r²SCAN predicts that wurtzite Zn0.67Mg0.33O with Y on 12.5% of the cation sites and compensating vacancies on 6.25% of the cation sites (stress-free, one quasi-random Zn23Mg16Y6O48 cell) (remark: not checked against measurements) has an a lattice parameter of 3.346 Å and a lattice constant c of 5.012 Å. rev-vdW-DF2 predicts that Si2H6* → 2 SiH3* on Si-terminated CoSi2(111) (remark: not checked against measurements; an adsorbed state has a lower form, perhaps behind a barrier) has a ΔrE for separately adsorbed species of -1.53 eV. rev-vdW-DF2 predicts that Rh(CH2CHCCH2) adsorbed on the Rh(211) surface (remark: this method missed its lab check) has an E_f [reference phases: Rh(s), CH4(g), H2(g)] of 3.09 eV. HSE gives an O vacancy near the interface of HfO2/SiO2 on Si(001) (0.1 Å into the amorphous HfO2 from interface 2, the first interface of SiO2 with HfO2, at a site bonded to 2 Hf + 1 Si) (remark: one site in one model; one charge is only metastable; the glass itself may hold the carrier; the defect moves or rebonds away from this site; includes a wider rearrangement of the stack; not converged with the cell's size; a lower structure may be missing; this method missed its lab check; includes rebonding) a ΔQ (+2/+1) of 11.6 amu^½ Å. transition-state theory on r²SCAN+rVV10 gives the reaction HfCpCl3 → Hf(C5H5)Cl2* + Cl* (HfCpCl3 = trichloro(cyclopentadienyl)hafnium) at a full inhibitor layer of acetylacetone (enol) (bound by Hacac → C5H7O2* + ½ H2; 2.5 per nm²) on bare Ru(0001) (1.57 nm² cell, gas at 10 Pa) (remark: not checked against measurements; from a constrained structure, not a true saddle; the inhibitors move aside, over an unknown barrier; the product can fall back, so it assumes a further step that takes 1 s; the top may be a constrained point on the way into the layer; with estimated vibrations) a log10 of the net rate per site in s⁻¹ at 150 °C, ignoring competing reactions of -12.0, a log10 of the net rate per site in s⁻¹ at 250 °C, ignoring competing reactions of -12.5 and a log10 of the net rate per site in s⁻¹ at 350 °C, ignoring competing reactions of -12.8. r²SCAN+rVV10 gives the reaction Si-O + H2 → Si-H + H-O of one molecule with one Si-O bond in carbon-bridged OSG (SiCOH) with bridging CH2:O = 1:3 (model Si32C16O48H32) (at one 1.63 Å bond picked for a low transition state, with the attacked Si bonded to 3 O and 1 C, and the leaving O to 2 Si at an angle of 127° to the bond, with the molecule beside it, before it reacts) (remark: the glass is a bond-switching model) an internuclear distance r between the attacked silicon and the leaving oxygen of 1.63 Å, a Si(attacked)–H(attacking, from the molecule) distance of 4.03 Å, a H–H separation between the attacking and transferring atoms of the molecule of 0.75 Å and a r(leaving O···transferred H) of 3.41 Å. CCSD(T)//ωB97X-D3(BJ) predicts that gas-phase BH(NH2)⁺ production via e⁻ + BH(NH2)2 → BH(NH2)⁺ + NH2 + 2e⁻ (remark: not checked against measurements) has a 0 K thermochemical threshold energy of 12.39 eV. HSE06 on r²SCAN+rVV10 geometries predicts that AlN in the sodium chloride structure with Be occupying 6.25% of the cation positions and 2.08% of the N positions left vacant to balance the charge (stress-free, one quasi-random Al45Be3N47 cell) (remark: the same calculation in r2SCAN+rVV10 missed its lab check) has a ΔE vs. wurtzite (B4) of 272.6 meV per formula unit. LAK + a wind-force scattering model predicts that the jump of one host Al atom into a neighboring Al vacancy in Ni2Al3 in P-3m1 (2.88 Å jump with fractional vector 0.33, 0.67, -0.35, from the 1a Al site to the 2d Al site) (remark: the same calculation in r2SCAN missed its lab check; its sign is often wrong in transition metals) has a wind effective valence times resistivity, K, with the current parallel to the atomic jump (negative sign for a wind force along the electron flow) of -96 uOhm cm. ωB97M-V//r²SCAN+rVV10 gives the ligand transfer Cl* + Sn(acac)2 → acac* + SnCl(acac), which hands acac to a top Hf atom (originally bonded to 4 O and 3 Cl) on chlorinated monoclinic HfO2(-111), with 9.2 Cl per nm² (1.31 nm² cell) (remark: r2SCAN+rVV10 missed its lab check on barriers; a far lower form of the product probably exists; a lower path may exist; includes the strain of a crowded layer; the saddle may be that of another motion) a reverse barrier from the adsorbed products of 1.17 eV. r²SCAN predicts that beryllium-doped wurtzite ZnO (25% of cation sites) ((0001) film at +3% biaxial strain, one quasi-random Zn36Be12O48 cell) (remark: not checked against measurements) has a longitudinal bulk acoustic wave velocity along the c axis, open circuit of 6.63 km/s. scalar-relativistic CCSD(T) gives the Sc–Sc pair (neutral atoms, isolated) (lowest electronic state found, classical scattering by the repulsive part of the potential, by centre-of-mass energy) (remark: not checked against measurements) a momentum-transfer cross section at 100 eV of 3.38 Å², a momentum-transfer cross section at 300 eV of 1.94 Å², a momentum-transfer cross section at 1000 eV of 0.967 Å² and a momentum-transfer cross section at 3000 eV of 0.445 Å². r²SCAN-D4//PBE0-D3(BJ) gives the gas-phase reaction Ba(NMe2)2 → BaH(NMe2) + MeN=CH2 (remark: not checked against measurements) a ΔH_rxn at 298 K of 176.7 kJ/mol. ωB97M-V//r²SCAN+rVV10 with a CCSD(T) cluster correction gives the reaction SiH3* → SiH2* + H* (decomposition of an adsorbed fragment; the group's H moves to a surface C atom that is two bonds from its site) at two neighbouring atoms of a step's edge (C-SiH3 and bare C) on H-precovered 4H-SiC(0001) surface with bilayer steps, bare only where the reaction needs open sites (2.62 nm² cell) (remark: r2SCAN+rVV10 missed its lab check on barriers) an activation barrier of 0.83 eV and a backward reaction barrier of 1.61 eV. r²SCAN-D4//ωB97X-D3(BJ) gives the gas-phase electron-impact dissociative ionization SiHFClBr + e⁻ → Cl⁺ + SiHFBr + 2e⁻ (remark: not checked against measurements) a 0 K thermochemical threshold energy of 17.73 eV. HSE predicts that Cu on Si's site in diamond cubic Si in Fd-3m (charge 0, spin 1/2, about Cs symmetry, nucleus: Si with 4 Si at 2.34 to 2.36 Å, 2.34 Å from the atom with the most spin, mean of 2 alike) (remark: not the lowest state that a search found; not HSE06's ground state; may be spin-contaminated; sensitive to the k-mesh) has a site spin magnetisation (Voronoi-cell integration) of 0.036 electrons, an atomic s spin population ρs (PAW sphere) of 0.001 electrons, a spin-up minus spin-down p occupation in the atom's PAW sphere of 0.011 electrons and a d-orbital spin population in the atom's PAW sphere of 0.003 electrons. r²SCAN on r²SCAN+rVV10 geometries predicts that a C atom (in CH3; bonded to 3 H, and to Ir of the surface; one of 2 alike) of reacted GaMe3 (split into CH3Ga (on Ir) and 2 × CH3 (on Ir)) on Ir(111), with a quarter layer of O in fcc hollows (2×2) (coverage 0.98 per nm²) (remark: other products may be lower) has an atoms-in-molecules (AIM) charge on C in the ground state of -0.21 e, an atoms-in-molecules (AIM) charge on C with the core vacancy present and its charge counted of -1.10 e and a change in adsorbate Bader electron population from the ground state to the core-hole state (overestimates electron transfer) of 0.75. harmonic transition-state theory on optB88-vdW//rev-vdW-DF2 gives *SiCl4 → *SiCl3 + *Cl on t-MoSi2(112) (tetragonal phase, Si-terminated) (remark: the same calculation in rev-vdW-DF2 missed its lab check on barriers) a log10 of the forward rate constant in s⁻¹ at 200 °C of 3.4, a log10 of the forward rate constant in s⁻¹ at 300 °C of 5.0, a log10 of the forward rate constant in s⁻¹ at 400 °C of 6.1, a log10 of the backward rate constant in site⁻¹ s⁻¹ at 300 °C and unit coverages of -7.9 and a log10 γ at 300 °C, γ = reaction probability per gas-surface collision of -6.6. rev-vdW-DF2//r²SCAN+rVV10 gives the reaction Y(CH3)* + F* + CH4(g) → Y(CH3)2* + HF(g) at a top Y atom (originally bonded to 3 O and 3 F) on fluorinated bixbyite Y2O3(111), with 3.1 F per nm² (1.94 nm² cell) (remark: not checked against measurements; a state may be metastable) a reaction energy of ligand uptake of 3.00 eV. optB88-vdW//r²SCAN+rVV10 gives the reaction Ru(tmm)(CO)3 → RuC7H6O3* (in which the surface's Si-N bond parts; Ru(tmm)(CO)3 = tricarbonyl(trimethylenemethane)ruthenium) on amorphous Si2N2O with 1.7 NH2, 3.4 OH and 3.4 NH per nm² (1.18 nm² cell) (remark: not checked against measurements; its edge-sharing tetrahedra may be unusually reactive; one patch of a glass that a learned potential made; the slab has a lower form) a reaction energy with the products still adsorbed, referenced to the separated reactants of -0.71 eV. transition-state theory on rev-vdW-DF2//r²SCAN+rVV10 predicts that the reaction Ru(tmm)(CO)3 → Ru(tmm)(CO)2* + CO* (Ru(tmm)(CO)3 = tricarbonyl(trimethylenemethane)ruthenium) at a full inhibitor layer of aniline (bound by aniline → C6H6N* + ½ H2; 2.6 per nm²), less one molecule per cell, on clean (110) surface of molybdenum (1.54 nm² cell, gas at 10 Pa) (remark: not checked against measurements; from a constrained structure, not a true saddle; with estimated vibrations) has an Arrhenius activation energy of the reaction from the adsorbed state at 250 °C of 1.58 eV, a log10 of the forward rate constant from the adsorbed state (s⁻¹) at 250 °C of -2.1, a log kb (base 10, backward reaction, s⁻¹) at 250 °C of 8.5 and a log10(forward TOF / s⁻¹) at 250 °C, without the back reaction of -2.1. PBEsol ΔSCF on r²SCAN+rVV10 geometries predicts that a C atom (in C2H6InO3; bonded to 3 H and In) of the adsorbed product of the step O-InMe2* + O3 → O-InMe(CH2-OOOH)* (earlier: InMe3 binds at O-H and loses Me as CH4) on α-cristobalite SiO2(101) with 4.9 Q³ silanols/nm² (coverage 0.61 per nm²) (remark: not checked against measurements; the product may have lower forms) has a C 1s binding energy shift with respect to C bound to 3 H and one In in gaseous trimethylindium of 0.02 eV. LAK on r²SCAN geometries gives an O atom (bonded to 1 In, 1 Ga and 1 Zn; 2.80 Å from the defect) at interstitial H (charge -1; as H on metal; nearest metals Zn at 1.7 Å, In at 2.0 Å, Ga at 2.5 Å, Zn at 3.0 Å and In at 3.1 Å) in amorphous indium gallium zinc oxide with an atomic ratio of In:Ga:Zn = 4:2:3 (remark: such values missed their lab check; a learned potential made the glass; usually not the lowest form at this charge; includes a lasting rearrangement of the glass) a ¹⁷O C_Q of 3.54 MHz. r²SCAN predicts that an O atom (bonded to 1 In and 3 Zn; 3.32 Å from the defect) at interstitial H (charge -1; as H on metal; nearest metals Zn at 1.8 Å, In at 1.9 Å, In at 2.8 Å, Ga at 2.8 Å and In at 3.1 Å) in InGaZnO4 in a low-density amorphous state at 5.24 g/cm³ (remark: such values missed their lab check; a learned potential made the glass; usually not the lowest form at this charge) has a ¹⁷O C_Q of 2.64 MHz and a quadrupolar asymmetry parameter ηQ of 0.48. RPBE//rev-vdW-DF2 gives the reaction Ta(CH3O)5(g) + 4 [AlCl3]2(g) + 7 H2(g) → Al3Ta(s) + 5 Al(CH3O)Cl2(g) + 14 HCl(g) (remark: this method missed its lab check, putting depositions too far uphill) a reaction energy (electronic) of 15.76 eV, a Gibbs reaction energy at 200 °C, all gases at 1 bar each of 10.20 eV, a Gibbs reaction energy at 300 °C, all gases at 1 bar each of 9.07 eV and a Gibbs reaction energy at 400 °C, all gases at 1 bar each of 7.96 eV. PW6B95-D3(BJ)//ωB97X-D3(BJ) gives the gas-phase abstraction Ir(EtCp)(cod) + H → Ir(cyclo[C(CHCH3)CHCHCHCH])(cod) + H2 (cod: 1,5-cyclooctadiene) (remark: the same calculation in ωB97M-V missed its lab check on transition metals' reaction enthalpies) a ΔrH(298 K) of -65.6 kJ/mol. r²SCAN gives an O atom (bonded to 2 In and 1 Zn at 1.92 to 2.17 Å) in amorphous indium gallium zinc oxide with an atomic ratio of In:Ga:Zn = 3:1:1 (defect-free, quenched sample 1) (remark: such values missed their lab check; a learned potential made the glass; the sign means little, as η is near 1) a ¹⁷O C_Q of -2.63 MHz and a quadrupolar asymmetry parameter ηQ of 0.90. transition-state theory on rev-vdW-DF2//r²SCAN+rVV10 gives the reaction Cl* + H* → HCl(g) (recombinative desorption) at neighbouring atoms of two dimers in one row (Si-Cl and Sn-H) on otherwise clean Si(001)-2×1 (2.36 nm² cell) (remark: r2SCAN+rVV10 missed its lab check on barriers; a state with two lone dangling bonds may have a lower, spin-polarized form; the saddle may be that of another motion) a lg(k/s⁻¹) at 400 °C of 3.5, a lg(k/s⁻¹) at 600 °C of 5.9, a lg(k/s⁻¹) at 800 °C of 7.4 and a lg(k/s⁻¹) at 1000 °C of 8.5. r²SCAN gives Cl trapped at a vacancy of Al in CuAl2 in I4/mcm (Cl next to 4 Al and 2 Cu) (remark: not checked against measurements) a vacancy trapping energy of interstitial chlorine neglecting zero-point energy (positive when trapping is favorable) of 1.54 eV and an Eb of interstitial Cl to the vacancy (with ZPE, Eb > 0 for attraction) of 1.55 eV. transition-state theory on rev-vdW-DF2//r²SCAN+rVV10 predicts that the reaction SiH3Cl → SiH3* + Cl* on amorphous Al2O3 with 7.2 OH per nm² (1.11 nm² cell, gas at 10 Pa) (remark: this method missed its lab check on sticking probabilities; a lower path may exist; a product has no bond to the surface, and might desorb; includes a surface proton's move; one patch of a glass that a learned potential made; the product can fall back, so it assumes a further step that takes 1 s; the slab has a lower form; with estimated vibrations) has a log10 of the net rate per site in s⁻¹ at 150 °C, ignoring competing reactions of -5.4, a log10 of the net rate per site in s⁻¹ at 250 °C, ignoring competing reactions of -5.2, a log10 of the net rate per site in s⁻¹ at 350 °C, ignoring competing reactions of -6.5 and a log10 of the net rate per site in s⁻¹ at 450 °C, ignoring competing reactions of -7.5. rev-vdW-DF2 gives Ta(CH3)3(NH3)Cl2 adsorbed on N-terminated ε-TaN(10-11) (remark: some starts fell apart, so it may be short-lived) a maximum Ta–Cl bond distance in the adsorbate of 2.71 Å and an internal Ta-N bond length of the adsorbate of 2.31 Å. HISS gives the Ni_Si defect in zinc-blende SiGe (an ordered alloy, net spin 1 μB at charge -1 and 2 μB at charge -2) (remark: the spin is unsure) a ΔQ (-1/-2) of 2.37 amu^½ Å and a maximum ionic displacement between the -1 and -2 charge states of 0.10 Å.